Simulation summary

crystal, space group, case, method, remark, work function [eV]
UPt, Cmcm, "(001) surface, 4.0 Å film", PBEsol, -, 3.85
In₂Ni₂Ca(100) slab, "I4/mmm, tetragonal", t_film = 4.3 Å, HSE06, -, 3.40
CuNi₂Ti(110) slab, "P4/mmm, tetragonal", t_film = 10.7 Å, r²SCAN, -, 4.66
Hf2MoPd, Fm-3m, "(110) surface, 4.6 Å film", r2SCAN+D3(BJ)+SOC, -, 4.12
Ag₂Pd₇(11-20) slab, "P-31m, trigonal", t_film = 9.6 Å, HSE06, -, 4.85
Zr₂Ge, -, "(100)-oriented film, around 10 angstroms thick, outermost zirconium swapped out for titanium", r²SCAN, doubtful, 3.78
Ni₂PtCo₄(11-20) slab, "R3m, rhombohedral", t_film = 3.8 Å, EV93, -, 4.01
AlLa₂Si(100) slab, "P2₁/m, monoclinic", t_film = 17.5 Å, PBEsol, -, 3.58